Calculated properties

Task: estimate the DFT-PBEsol result for Co6TiSiGe5 (P6mm) (-0.75% uniaxial strain along [0001]).
Answer: average transverse strain 0.221 %